First-principles data

HfO4Si in I41/amd, H interstitial next to a P substitutional on Si, charge -1, spin 1/2, about C1 symmetry, nucleus: O with 1 P at 1.78 Å and 2 Hf at 2.09 to 2.23 Å, 1.78 Å from the atom with the most spin
functional: r²SCAN on HSE06 geometries
remark: this charge is never the stable one
¹⁷O quadrupolar coupling constant C_Q: -5.02 MHz
atomic spin population (Voronoi partitioning): 0.091 electrons

the gas-phase protolysis RhCl3 + CH3C(O)OH → Rh(CH3C(O)O)Cl2 + HCl
functional: ωB97X-D3(BJ)
remark: a ground state's spin is unsure
R_Rh–Cl (reacting bond in reactant 1): 2.16 Å
Mayer bond order of the reacting Rh-Cl bond in the first reactant: 1.09
first reactant's Hirshfeld charge on rhodium: 0.47 e

Pca2₁ HfO2 with 12.5% Sc on cation sites, compensated by vacancies on 3.12% of O sites, ε = -2% (biaxial), (111) film, Hf28Sc4O62 SQS supercell, uniform P reversal along the tetragonal-mediated path
functional: r²SCAN+rVV10
remark: includes an atom's hop to another site; the tetragonal structure is distorted
average anion displacement relative to the cations: 0.552 Å
effective anion charge averaged over the switching path: -1.98 e

amorphous In-Ga-Zn oxide (In:Ga:Zn = 5:1:3), Zn atom (bonded to 4 O at 1.96 to 2.00 Å), defect-free, quenched sample 6
functional: r²SCAN with semicore states
remark: such values missed their lab check; a learned potential made the glass
⁶⁷Zn quadrupolar coupling constant C_Q: 32.8 MHz

non-crystalline In-Zn oxide of metal composition In:Zn = 2:1, Zn atom (neighbours O at 2.11, 2.12, 2.15 and 2.25 Å; H at 1.64 Å; nearest metal Zn at 3.14 Å; 1.64 Å from the defect) at interstitial H (charge -1; as H on metal; nearest metals Zn at 1.6 Å, Zn at 2.4 Å, In at 2.7 Å, In at 3.3 Å and In at 3.4 Å)
functional: HSE06 on r²SCAN geometries
remark: such values missed their lab check; a learned potential made the glass; usually not the lowest form at this charge
⁶⁷Zn quadrupolar coupling constant C_Q: -20.9 MHz
electric field gradient asymmetry parameter: 0.67

ZrO2 with the monoclinic P21/c structure, Ca acceptors on 6.25% of the cation sublattice, O-site vacancies (3.12%) providing charge compensation, epitaxially strained to the (001) plane of the polar phase at +2% biaxial strain, in its own lowest-energy orientation, single Zr30Ca2O62 SQS
functional: DFT-r2SCAN
remark: not checked against measurements; the polar phase is strongly distorted
ΔE vs. polar Pca21 film: -67.0 meV per formula unit

non-crystalline In-Zn oxide of metal composition In:Zn = 1:5, In atom (bonded to 5 O; 3.79 Å from the defect) at interstitial H (charge -1; as a hydroxyl; nearest metals Zn at 2.4 Å, Zn at 2.6 Å, Zn at 2.7 Å, Zn at 2.9 Å and Zn at 3.0 Å)
functional: LAK on r²SCAN geometries
remark: such values missed their lab check, which had only other elements; a learned potential made the glass; it may ionize in a larger cell; metals trap two of the electrons, and in HSE06 such forms are almost never as stable as charge +1
¹¹⁵In nuclear quadrupole coupling constant (C_Q): 251 MHz

oxygen interstitial (O_i) in the vicinity of the interface between HfO2/SiO2 and Si0.75Ge0.25(001) coherently strained to silicon, interface 1 (upper Si0.75Ge0.25(001) against SiO2) + 0.9 Å into a-SiO2, 2 Si bonds at charge 0, 2 Si bonds at charge -2
functional: HISS
remark: one site in one model; shallow levels aren't counted; the defect moves or rebonds away from this site; its depth differs with its charge
q (E_VBM ≤ E_F ≤ E_CBM, Si0.75Ge0.25): -2 e

Si vacancy with added 2 H near the interface of SiO2 on the polar faces of 4H-SiC, at a depth of 0.7 Å in 4H-SiC, measured from interface 1 between its Si face (0001) and SiO2
functional: DFT-HSE06
remark: one site in one model; includes a wider rearrangement of the stack; its rebonding leaves an atom further out short of a bond; a broken-symmetry spin state; not checked against measurements
total binding energy with respect to 2 isolated H atoms (positive = stable), with the charge state held at -1: 8.40 eV

alpha-quartz O2Si in P3221, Si vacancy next to a P substitutional on Si, net magnetization 2 μB (q = +1), 1 μB (q = 0)
functional: HISS + one-dimensional multiphonon theory with HSE06 coupling
remark: one vibration describes it poorly; other routes probably dominate; such values missed their lab check badly, and real capture can be far faster
electron trapping cross-section at room temperature, direct multiphonon mechanism, trap charge +1 before capture: 1.7e-16 cm²

amorphous HfO2 between W(110) electrodes with 6.2 more O per nm², Hf atom (bonded to 6 O at 2.05 to 2.42 Å and 1 N at 2.10 Å; bonded to the added N; 3.0 Å into the amorphous HfO2 from the electrode's outer plane) at N on O's site (1.3 Å outside the electrode's outer plane) in a stack
functional: r²SCAN ΔSCF
remark: atoms' shifts narrowly missed their lab check; one small model of the interface; the stack has a lower, rebuilt form; without the defect, a final state screened by an electron from the metal, up to 1 eV under the poorly screened one; a final state screened by an electron from the metal, up to 1 eV under the poorly screened one; the frozen core made Hf's shifts 21% too large in test molecules
change in the same atom's Hf 4f binding energy on introducing the defect: -0.33 eV

amorphous InGaZnO4 (cooled at 3 K/ps), O vacancy with one H 2.8 Å away (charge 0; as H on metal; the missing O was bonded to 1 Ga and 3 Zn; the metals nearest to the vacant site are Zn at 1.9 Å, In at 2.2 Å, Zn at 2.6 Å, Zn at 2.7 Å and Zn at 3.1 Å)
functional: DFT-r2SCAN
remark: not checked against measurements; a learned potential made the glass; it may ionize in a larger cell; this form is never the stable one in HSE06
standard deviation σ of the entire In, Ga and H hyperfine pattern in ESR: 175.3 mT
standard deviation of the full EPR spectrum due to In, Ga and H hyperfine splittings excluding the largest-contributing nucleus: 19.9 mT
normalized participation ratio of the spin density (~170-atom cell): 0.073